Simulation summary

(110) surface of tungsten with a 2×1 superstructure of oxygen in threefold hollows at half-monolayer coverage, surface W atom (bonded to 2 O and 10 W, and to In of the adsorbate; 1.2 Å below the adsorbate-free surface's top heavy atom) beside the adsorbed product of the step InMe3 → InMe2* + Me*, adsorbate coverage of 0.88 per nm²
functional: r2SCAN+rVV10
remark: the product may have lower forms
shortest bond length W-O: 2.05 Å
longest bond length W-O: 2.09 Å
shortest bond length W-W: 2.64 Å
longest bond length W-W: 3.20 Å
bond length W-In (to the adsorbate): 3.15 Å